formula	case	method	remark	result
H-terminated Si(110) (one H per top-layer Si atom)	reaction Si3H8 → SiH(SiH3)2* + H* (opening one of the surface's Si-Si bonds), 1.25 nm² periodic slab model	HSE06-D3(BJ)//r2SCAN+rVV10	r2SCAN+rVV10 missed its lab check on barriers	ΔE‡ (from the adsorbed state) 2.48 eV; transition-state energy relative to the separated reactants 1.98 eV
bare TiN(100)	reaction [C4H10Si]H* + MoCl5 → [C4H10Si]MoCl4* + HCl at a full inhibitor layer of butylsilane (bound by SiH3(nBu) → SiC4H11* + ½ H2; 5.6 per nm²), less one molecule per cell,, 1.78 nm² cell	optB88-vdW//r2SCAN+rVV10	not checked against measurements; a lower path may exist; from a constrained structure, not a true saddle; other bonds change too; the adsorbed precursor is ionized, so this holds only at about one per cell; the true top may be higher	ΔE‡ (from the adsorbed state) 3.39 eV
methylated amorphous SiO2 (a model of SiOCH), with 2.8 Si-CH3 and 1.4 OH per nm², carrying the product of O-H* + Mo(C6H6)2 → O-Mo(C6H6)(C6H6·H)*	reaction Mo(C6H6)(C6H6·H)* + H2 → Mo(C6H6·H)(H2)* + C6H6 (with the co-reactant's H-H bond parted), 1.45 nm² periodic slab model	HSE06-D3(BJ)//r2SCAN+rVV10	not checked against measurements; a lower path may exist; one patch of a glass that a learned potential made; the slab may have a lower form	ΔE‡ (from the adsorbed state) 0.83 eV; transition-state energy relative to the separated reactants 0.75 eV
bare c-TaN(100) (distorted)	reaction Ru(EtCp)(NC4H4) → Ru(EtCp)* + NC4H4* (Ru(EtCp)(NC4H4) = (ethylcyclopentadienyl)(pyrrolyl)ruthenium), 1.54 nm² periodic slab model	rev-vdW-DF2//r2SCAN+rVV10	r2SCAN+rVV10 missed its lab check on barriers; a higher saddle may lie on the way; a structure isn't fully relaxed; its electronic state is in doubt; the adsorbed molecule has a nearly broken bond; the ideal slab's distortion is peculiar to this cell	ΔE‡ (from the adsorbed state) 0.39 eV
amorphous TiO2 with 4.1 OH per nm², carrying the product of O-H* + Mo(MeCp)(CO)2(NO) → O-Mo(CO)2(NO)* + MeCpH	reaction Mo(CO)2(NO)* + H2 → MoH(CO)2(NO)* + H* (with that H on an atom that held the fragment), 1.46 nm² periodic slab model	r2SCAN+rVV10	not checked against measurements; one patch of a glass that a learned potential made	ΔE‡ (from the adsorbed state) 0.91 eV; transition-state energy relative to the separated reactants 0.56 eV; reaction energy from the separated reactants to the adsorbed products -0.35 eV
bare Ru(0001)	reaction C4H10N* → C4H9N + H* at a full inhibitor layer of butylamine (bound by BuNH2 → C4H10N* + ½ H2; 2.5 per nm²), 1.57 nm² cell	optB88-vdW//r2SCAN+rVV10	r2SCAN+rVV10 missed its lab check on layers' densities and losses	activation energy 0.84 eV; ΔE_rxn (adsorbed products) 0.08 eV; reaction energy including product desorption 1.64 eV; desorption energy E_des of the gas-phase product 1.56 eV
clean (110) facet of Cu	reaction Ru(tmm)(CO)3 → C7H5O3Ru* + H* (by C-H scission; Ru(tmm)(CO)3 = tricarbonyl(trimethylenemethane)ruthenium), 1.08 nm² periodic slab model	rev-vdW-DF2//r2SCAN+rVV10	r2SCAN+rVV10 missed its lab check on barriers; a higher saddle may lie on the way; the adsorbed molecule has a nearly broken bond	ΔE‡ (from the adsorbed state) 1.11 eV
H-terminated 4H-SiC(0001) (one H per surface Si atom)	reaction Si-H* + MoF6 → Si-MoF5* + HF, 0.98 nm² periodic slab model	r2SCAN+rVV10	this method missed its lab check on barriers; an electron probably moves on adsorption; its electronic state is in doubt; on the hexagonally stacked one of this polytype's two terraces	ΔE‡ (from the adsorbed state) 2.43 eV
hydroxylated monoclinic ZrO2 (-111) surface with a bridging OH density of 4.5 nm⁻²	reaction O-H* + Ru(cymene)(chd) → O-Ru(cymene)(chd·H)* (Ru(cymene)(chd) = (1,3-cyclohexadiene)(p-cymene)ruthenium), 1.33 nm² periodic slab model	optB88-vdW//r2SCAN+rVV10	r2SCAN+rVV10 missed its lab check on barriers; a lower path may exist; the saddle may be that of another motion	ΔE‡ (from the adsorbed state) 1.01 eV; transition-state energy relative to the separated reactants -0.29 eV
clean (0001) facet of Co	reaction Hf(NEtMe)4 → C12H31HfN4* + H* (by C-H scission; Hf(NEtMe)4 = tetrakis(ethylmethylamido)hafnium), 1.47 nm² periodic slab model	rev-vdW-DF2//r2SCAN+rVV10	r2SCAN+rVV10 missed its lab check on barriers	ΔE‡ (from the adsorbed state) 0.53 eV; transition-state energy relative to the separated reactants -1.55 eV
clean amorphous HfO2	reaction Mo(PhEt)2 → Mo(PhEt)* + PhEt (Mo(PhEt)2 = bis(ethylbenzene)molybdenum), 1.19 nm² periodic slab model	r2SCAN+rVV10	this method missed its lab check on barriers; a higher saddle may lie on the way; a lower path may exist; an unconfirmed saddle; crowded by its periodic images; one patch of a glass that a learned potential made	ΔE‡ (from the adsorbed state) 1.72 eV
amorphous WO3 with 4.1 OH/nm² (model of the native oxide on W)	reaction C4H10O3P* + H2O → BuPO3H2 + OH* at a full inhibitor layer of butylphosphonic acid (bound by BuPO3H2 + OH* → PC4H10O3* + H2O; 1.4 per nm²), 1.46 nm² periodic slab model	HSE06-D3(BJ)//r2SCAN+rVV10	r2SCAN+rVV10 missed its lab check on layers' densities and losses; an approximate top, which may be no true saddle; an unconfirmed saddle; one patch of a glass that a learned potential made	ΔE‡ (from the adsorbed state) 1.85 eV; transition-state energy relative to the separated reactants 1.26 eV
amorphous InGaZnO4 film surface with an areal OH density of 6.9/nm²	reaction [C6H5N]H* + Ru(EtCp)2 → [C6H5N]Ru(EtCp)* + EtCpH (Ru(EtCp)2 = bis(ethylcyclopentadienyl)ruthenium) at a full inhibitor layer of aniline (bound by aniline + OH* → C6H6N* + H2O; 4.3 per nm²), less one molecule per cell,, 1.16 nm² periodic slab model	HSE06-D3(BJ)//r2SCAN+rVV10	not checked against measurements; a higher saddle may lie on the way; crowded by its periodic images; one patch of a glass that a learned potential made; the slab has a lower form	ΔE‡ (from the adsorbed state) 4.72 eV
clean TiC(100)	reaction HfCp(NMe2)3 → Hf(C5H5)(NMe2)2* + NMe2* (HfCp(NMe2)3 = (cyclopentadienyl)tris(dimethylamido)hafnium), 1.21 nm² periodic slab model	RPBE//r2SCAN+rVV10	r2SCAN+rVV10 missed its lab check on barriers; a higher saddle may lie on the way; crowded by its periodic images; the saddle covers only part of the step; the saddle may be that of another motion	ΔE‡ (from the adsorbed state) 0.68 eV; transition-state energy relative to the separated reactants 2.45 eV
clean (110) facet of Ta	reaction Ru(EtCp)2 → C14H17Ru* + H* (by C-H scission; Ru(EtCp)2 = bis(ethylcyclopentadienyl)ruthenium), 1.23 nm² periodic slab model	rev-vdW-DF2//r2SCAN+rVV10	r2SCAN+rVV10 missed its lab check on barriers; the adsorbed molecule has a nearly broken bond	ΔE‡ (from the adsorbed state) 0.98 eV
non-crystalline RuO2 skin on Ru(0001) carrying 3.8 OH groups per nm² (native oxide of ruthenium, modelled)	reaction O-H* + RuCp2 → O-Ru(C5H5)* + CpH (RuCp2 = bis(cyclopentadienyl)ruthenium), 1.57 nm² periodic slab model	optB88-vdW//r2SCAN+rVV10	r2SCAN+rVV10 missed its lab check on barriers; its electronic state is in doubt; one patch of a glass that a learned potential made	ΔE‡ (from the adsorbed state) 1.44 eV; transition-state energy relative to the separated reactants 0.32 eV
(0001)-oriented β-Si3N4 surface functionalized with chlorine at 6.0 atoms/nm² and NH at 6.0 groups/nm²	reaction Ru(dmbd)(CO)3 → Ru(dmbd)(CO)2* + CO (Ru(dmbd)(CO)3 = tricarbonyl(2,3-dimethylbutadiene)ruthenium), 1.50 nm² periodic slab model	optB88-vdW//r2SCAN+rVV10	r2SCAN+rVV10 missed its lab check on barriers	ΔE‡ (from the adsorbed state) 1.56 eV; transition-state energy relative to the separated reactants 0.95 eV
Ge(100)-(2×1), with one H on each dimer atom	reaction Si2H6 → SiH2(SiH3)* + H*, 1.28 nm² cell	optB88-vdW//r2SCAN+rVV10	r2SCAN+rVV10 missed its lab check on barriers	ΔE‡ (from the adsorbed state) 1.68 eV; transition-state energy relative to the separated reactants 1.22 eV
hydroxylated rutile SnO2(110), with 4.7 terminal OH and 4.7 bridging OH per nm²	reaction O-H* + HfCl4 → O-HfCl3* + HCl, 1.29 nm² cell	rev-vdW-DF2//r2SCAN+rVV10	r2SCAN+rVV10 missed its lab check on barriers; sensitive to the slab's thickness	ΔE‡ (from the adsorbed state) 0.74 eV; transition-state energy relative to the separated reactants -0.68 eV
clean (111) facet of Pt	reaction Hf(MeCp)2Me(OMe) → Hf(MeCp)2(OMe)* + Me* (Hf(MeCp)2Me(OMe) = methoxo(methyl)bis(methylcyclopentadienyl)hafnium), 1.07 nm² periodic slab model	r2SCAN+rVV10	this method missed its lab check on barriers; a higher saddle may lie on the way; an approximate top, which may be no true saddle; its electronic state is in doubt; the saddle may be that of another motion	ΔE‡ (from the adsorbed state) 0.23 eV; transition-state energy relative to the separated reactants -1.89 eV
clean (110) facet of W	reaction Mo(C6H6)2 → C12H11Mo* + H* (by C-H scission) at a full inhibitor layer of aniline (bound by aniline → C6H6N* + ½ H2; 2.7 per nm²), 1.48 nm² periodic slab model	optB88-vdW//r2SCAN+rVV10	not checked against measurements; the inhibitors move aside, over an unknown barrier	ΔE‡ (from the adsorbed state) 1.52 eV
OH/H2O-terminated GaN(0001), with OH on 3/4 and H2O on 1/4 of the topmost Ga atoms	reaction Ru(tmm)(CO)3 → Ru(tmm)(CO)2* + CO (Ru(tmm)(CO)3 = tricarbonyl(trimethylenemethane)ruthenium), 1.05 nm² periodic slab model	ωB97M-V//r2SCAN+rVV10	r2SCAN+rVV10 missed its lab check on barriers; the polar slab has an unscreened field; the slab has a lower form	ΔE‡ (from the adsorbed state) 1.58 eV; transition-state energy relative to the separated reactants 1.05 eV
Si-OH/Ge-H-terminated Si0.5Ge0.5(100), every dimer having OH on its Si and H on its Ge, on alternate sides of the row	reaction Ge-H* + MoO2Cl2 → Ge-(MoO2Cl2·H)*, 1.22 nm² periodic slab model	optB88-vdW//r2SCAN+rVV10	r2SCAN+rVV10 missed its lab check on barriers; a lower, reacted state exists; one random arrangement of the alloy	ΔE‡ (from the adsorbed state) 0.67 eV
wurtzite CoO(0001) with 5.7 bridging OH per nm² (a model of cobalt's native oxide), carrying the product of Mo(CO)6 → Mo(CO)5* + CO	reaction Mo(CO)5* + H2 → Mo(CO)4(H2)* + CO, 1.40 nm² periodic slab model	HSE06-D3(BJ)//r2SCAN+rVV10	not checked against measurements; a lower path may exist; the ligand could probably leave far faster unaided	ΔE‡ (from the adsorbed state) 1.20 eV; transition-state energy relative to the separated reactants 1.05 eV
amorphous Al2O3 film surface with an areal OH density of 7.2/nm²	reaction C4H7O2* + H2 → nPrCOOH + H* at a full inhibitor layer of butanoic acid (bound by nPrCOOH + OH* → C4H7O2* + H2O; 4.5 per nm²), 1.11 nm² periodic slab model	r2SCAN+rVV10	this method missed its lab check on layers' densities and losses; a higher saddle may lie on the way; one patch of a glass that a learned potential made; the reference surface relaxed to a lower form; the slab has a lower form	ΔE‡ (from the adsorbed state) 1.90 eV; transition-state energy relative to the separated reactants 1.81 eV
Mo(110) with a (2×1) overlayer of 0.5 ML O in threefold hollow sites	reaction MoF6 → MoF5* + F*, 1.12 nm² periodic slab model	rev-vdW-DF2//r2SCAN+rVV10	r2SCAN+rVV10 missed its lab check on barriers; from a constrained structure, not a true saddle; includes a rearrangement of the surface; its electronic state is in doubt	ΔE‡ (from the adsorbed state) 0.50 eV
Cu2O(100) with 5.6 bridging OH per nm² (a model of copper's native oxide), carrying the product of O-H* + Ru(EtCp)(NC4H4) → O-Ru(EtCp)* + pyrrole	reaction Ru(EtCp)* + H2 → RuH* + EtCpH, 1.43 nm² periodic slab model	optB88-vdW//r2SCAN+rVV10	not checked against measurements; a spin crossing wasn't calculated; the precursor's own reaction is doubtful	ΔE‡ (from the adsorbed state) 1.11 eV; transition-state energy relative to the separated reactants 0.98 eV; maximum barrier from a local minimum on the reaction path 1.01 eV